DFT results

Q: What does r2SCAN meta-GGA give for the neutral point defect V_Zr (site 1 of 7) in Zr7C3N4 (space group Cm, monoclinic) (42 atoms per supercell)?
A: The density of states within about 0.4 eV of the Fermi energy is 0.234 states/eV per atom.